crystal  system  method  remark  saddle-point energy relative to the isolated reactants [eV]  ΔE_TS, inhibited minus uninhibited surface, each at its best site [eV]  reaction energy from the separated reactants to the adsorbed products [eV]
bare W(110)  reaction MoOF4 → MoF4* + O* at a full inhibitor layer of aniline (bound by aniline → C6H6N* + ½ H2; 2.0 per nm²), less one molecule per cell,, 1.48 nm² cell  r2SCAN+rVV10  not checked against measurements  -4.90  -0.63  -5.50